Calculated properties

wurtzite AlN (P63mc), O on N's site next to Ti on Al's site, in its lowest form at each charge
functional: DD-r2SCAN
remark: not checked against measurements
relaxation volume (charge -1, Fermi level at the valence band top): 7.6 Å³
relaxation volume (charge -1, Fermi level at the conduction band bottom): 0.6 Å³
slope of the formation energy with tensile biaxial strain in the (001) plane (charge -1, Fermi level at the valence band top): -313 meV/%
slope of the formation energy with tensile strain under uniaxial stress along [100] (charge -1, Fermi level at the valence band top, minimum over orientations): -114 meV/%
slope of the formation energy with tensile strain under uniaxial stress along [100] (charge -1, Fermi level at the valence band top, maximum over orientations): -109 meV/%

SiBrI(a) → SiI(a) + Br(a) on the Si-terminated (110) face of Mo₅Si₃
functional: harmonic transition-state theory on r2SCAN+rVV10//rev-vdW-DF2
remark: the same calculation in rev-vdW-DF2 missed its lab check on barriers
log10 of the forward rate constant in s⁻¹ (200 °C): 5.7
log10 of the forward rate constant in s⁻¹ (300 °C): 6.9
log10 of the forward rate constant in s⁻¹ (400 °C): 7.8
log10 of the backward rate constant in s⁻¹ (300 °C, per site at unit coverages): 2.3

HfZrO4 (Pc), Au on Hf's site, polar orthorhombic phase, Hf and Zr in alternate (001) planes, charge 0, spin 1/2, about C1 symmetry, nucleus: O with 1 Au at 2.05 Å, 1 Hf at 2.19 Å and 2 Zr at 2.20 to 2.32 Å, 2.56 Å from the atom with the most spin
functional: DD-PBE0 on HSE06 geometries
isotropic ¹⁷O hyperfine coupling a: -11.3 MHz
axial ¹⁷O hyperfine coupling b (A∥ = a + 2b): -6.12 MHz
quadrupole coupling eQVzz/h of ¹⁷O: -6.23 MHz
net spin on the atom (in its Voronoi cell): 0.031 electrons

tantalum carbide Ta₂C (P3̄m1, no. 164), Bᵢ center, other low-energy position, B in place of a host C pushed off-site, B neighbors Ta ×6 and C ×1, B offset 0.11 Å from the nearest regular C lattice site
functional: r2SCAN meta-GGA
Bader charge of B: -1.53 e
Bader volume of B: 10.6 Å³

bulk Al₂O₃ crystal (R-3c), etch reaction 1/2 Al2O3(s) + 3 HCl(g) + en(g) → AlCl3(en)(g) + 1.5 H2O(g) (en = ethylenediamine)
functional: ωB97M-V//r2SCAN+rVV10
remark: only r2SCAN+rVV10 has a lab check's verdict
overall reaction energy per atom removed: -0.45 eV

bare α-quartz SiO₂(0001) closed by siloxane bridges, etch step (*O)2SiF2 + HF(g) + HF(g) → (*O)SiF3 + *OH + HF(g) (HF breaking the Si-O back bond, with a second HF as the proton's relay; once the site has reacted with 2 HF), 1.44 nm² surface cell
functional: r2SCAN+rVV10
zero-point correction to the activation barrier (from the adsorbed state): -0.08 eV
zero-point correction to the transition-state energy (relative to the separated reactants): 0.07 eV
zero-point correction to the co-adsorption energy of both molecules before reaction: 0.15 eV
zero-point correction to the reaction energy (from the separated reactants to the separated products): 0.09 eV

an N vacancy near the interface of Si4O5N2 on Si(001), 1.7 Å into the amorphous Si4O5N2 from interface 1, at a site bonded to 3 Si
functional: HISS
remark: one site in one model; the carrier is trapped on other atoms nearby; its rebonding leaves an atom further out short of a bond; the same calculation in HSE06 missed its lab check
transition level above valence band of Si (+1/0): 0.85 eV

amorphous In-Ga-Zn oxide (In:Ga:Zn = 1:3:2), Ga atom (bonded to 4 O; 3.44 Å from the defect) at an O vacancy holding two H (charge +2; as one H on metal and a hydroxyl; the missing O was bonded to 2 Ga and 2 Zn; nearest metals Zn at 1.5 Å, Ga at 1.9 Å, Zn at 2.2 Å, Ga at 2.3 Å and Ga at 3.3 Å)
functional: LAK on r2SCAN geometries
remark: such values missed their lab check; a learned potential made the glass
quadrupole coupling C_Q of ⁷¹Ga: -12.8 MHz

(Bi, Na) co-doped CaTiO₃ perovskite (1 Bi and 1 Na on Ca sites per 8 f.u.), 0 K clamped monodomain response, lowest-energy atomic arrangement found, zero-stress geometry in Pm, axes apc ≤ bpc ≤ cpc
functional: r2SCAN+rVV10 with PBEsol's Born charges and ε∞
remark: this method missed its lab check; the perovskite cell's tilts and polarity may come from its cation order; the cell is polar, so this may be a frozen ferroelectric's response; r2SCAN+rVV10 overestimates undoped CaTiO3's permittivity
mean static permittivity: 250
static permittivity along a: 305
static permittivity along b: 325
static permittivity along c: 120

bixbyite In₂O₃, Re(In) center, indium site having 6 oxygen neighbours, mean distance 2.19 Å, excess of spin-up over spin-down worth 0 μB at charge +4 and 1 μB at charge +3
functional: r2SCAN meta-GGA
remark: the host also self-traps holes; such barriers missed their lab check, and real ones can be far lower
classical capture barrier from the configuration-coordinate curves (hole capture at charge +3): 0.10 eV
Marcus capture barrier (hole capture at charge +3): 0.10 eV

titanium aluminum nitride Ti₂AlN (P6₃/mmc, no. 194), Crᵢ center
functional: RPBE on r2SCAN geometries
remark: not checked against measurements
solution energy (against bulk Cr): 3.10 eV

β-Si3N4 (P63/m), C on Si's site next to Ti on Si's site, net spin 0 μB at charge -2 and 1 μB at charge -3, in a metastable form at charge -2
functional: HISS
remark: it has rearranged away from the named sites; such values missed their lab check
emission width at 0 K (electron capture at charge -2): 0.60 eV
emission width at 0 K (hole capture at charge -3): 0.57 eV

gaseous ZnEt(OMe), name: ethyl(methoxo)zinc
functional: binary-encounter-Bethe (BEB) theory on G0W0 levels//ωB97X-D3(BJ)
remark: not checked against measurements
total electron-impact ionization cross section at 10 eV: 0.0433 Å²
total electron-impact ionization cross section at 12 eV: 0.573 Å²
total electron-impact ionization cross section at 15 eV: 1.79 Å²
total electron-impact ionization cross section at 20 eV: 4.65 Å²
total electron-impact ionization cross section at 30 eV: 8.94 Å²
total electron-impact ionization cross section at 50 eV: 12.7 Å²

SiIN(CH₃)₂ adsorbate on a Mo/Si-terminated (110) slab of tetragonal MoSi₂
functional: RPBE//rev-vdW-DF2
remark: the same calculation in rev-vdW-DF2 missed its lab check; an adsorbate has partly split; some starts fell apart, so it may be short-lived
formation energy (against CH4(g), NH3(g), SiH4(g), HI(g) and H2(g)): 0.86 eV

La-P co-doped m-Hf₀.₅Zr₀.₅O₂ (P21/c), 3.12 cat% La and 3.12 cat% P, 0 GPa, Hf₁₅Zr₁₅LaPO₆₄ quasirandom supercell, single configuration
functional: r2SCAN meta-GGA
remark: not checked against measurements
shortest edge of the pseudocubic cell: 5.173 Å
middle edge of the pseudocubic cell: 5.184 Å
longest edge of the pseudocubic cell: 5.355 Å

aqueous conversion of [Au(SO4)2(H2O)2]⁻ (square planar, singlet, ligand bound by 2 sulfuryl O) to [Au(HSO4)(SO4)(OH)]⁻ (square planar, singlet, ligand bound by 3 sulfuryl O, protonated at sulfuryl O), balanced by liquid water; ligand, in any protonation state: sulfate
functional: LC-ωPBE-D3(BJ)/SMD//B3LYP-D4 with no outer waters
remark: not checked against measurements
standard Gibbs energy change at 25 °C: 3.0 kJ/mol

fluorinated monoclinic HfO2(-111), with 18.3 F per nm², surface Hf atom (bonded to 3 O and 4 F, and to O of the adsorbate; 2.1 Å below the adsorbate-free surface's top heavy atom) beside intact adsorbed CF3COOH, coverage 0.76 per nm²
functional: r2SCAN+rVV10
remark: the surface is metastable, as it has a lower form; a bond of the surface opens
shortest bond length Hf-O: 1.96 Å
longest bond length Hf-O: 2.29 Å
shortest bond length Hf-F: 2.05 Å
longest bond length Hf-F: 2.39 Å
bond length Hf-O (to the adsorbate): 2.24 Å

scission of surface-bound CCHCHC into surface-bound CHCHC and a carbon adatom on the Al termination of Ni₂Al₃(101̄1)
functional: harmonic transition-state theory on r2SCAN+rVV10//rev-vdW-DF2
remark: the same calculation in rev-vdW-DF2 missed its lab check on barriers
log10 of the forward rate constant in s⁻¹ (200 °C): -3.5
log10 of the forward rate constant in s⁻¹ (300 °C): -0.6
log10 of the forward rate constant in s⁻¹ (400 °C): 1.5
log10 of the backward rate constant in s⁻¹ (300 °C, per site at unit coverages): -5.0

polar orthorhombic (Pca21) HfO2 with La on 6.25% of the cation sites and compensating vacancies on 1.56% of the O sites, (001) film at -3% biaxial strain, one quasi-random Hf30La2O63 cell, uniform polarization reversal with oxygen crossing the cation planes, through Pbcm
functional: r2SCAN+rVV10
remark: not checked against measurements
switching barrier: 117.1 meV per formula unit
energy of the reversed state relative to the start, with the dopants left in place: 6.6 meV per formula unit
spontaneous polarization (half the charge switched along c): 63.8 μC/cm²

a-ZrO₂/a-SiO₂ stack, Si atom (bonded to 4 O at 1.59 to 1.71 Å; 2.1 Å from the defect's centre; 1.6 Å into the amorphous SiO2 from the interface) at an O vacancy (charge +2; 0.3 Å into the amorphous ZrO2 from the interface) in a stack
functional: HSE06 ΔSCF
remark: atoms' shifts narrowly missed their lab check; one small model of the interface; includes a wider rearrangement of the stack; atoms move off their sites; the frozen core made Si's shifts 12% too large in test molecules
core-level Si 2p binding-energy shift (relative to the same atom without the defect): 1.84 eV

niobium arsenide NbAs (I4₁md, no. 109), freestanding nanowire (growth direction [100], diameter 1.65 nm), 42 atoms per unit cell, composition Nb₂₁As₂₁
functional: RPBE on rescaled r2SCAN geometries
remark: partly reconstructed from the ideal cut; its moments gain little, and may vanish with more k-points
density of states at the Fermi level: 0.599 states/(eV atom)

WC (P-6m2), WC-type structure, in shear on (11-20) along [0001], other stresses relaxed
functional: r2SCAN meta-GGA
strain normal to the plane (at 21% shear strain): 2.9 %
strain normal to the plane (at 24.5% shear strain): 3.8 %
strain normal to the plane (at 28% shear strain): 4.7 %

the reactant complex of the gas-phase ligand exchange NbCp(CO)4 + AlCl3 → NbCl(CO)4 + AlCpCl2, singlet
functional: ωB97X-D3(BJ)
entropy at 298 K and 1 bar relative to the separated reactants: -180.4 J/(mol K)
O-Al distance (additional bond between the two reactants): 1.93 Å
O-Al Mayer bond order (additional bond between the two reactants): 0.55
total Hirshfeld charge on the first reactant's atoms: 0.30 e

wurtzite ZnO (P6₃mc, no. 186), S(O)–S(O) complex, charge +1, spin 1/2, about Cs symmetry, nucleus: Zn with 3 O at 1.94 to 1.95 Å and 1 S at 2.29 Å, 2.29 Å from the atom with the most spin, mean of 2 alike
functional: DD-PBE0 on HSE06 geometries
remark: this charge is never the stable one; the isotropic part lacks core polarization
isotropic ⁶⁷Zn hyperfine coupling a: -5.81 MHz
axial ⁶⁷Zn hyperfine coupling b (A∥ = a + 2b): -0.53 MHz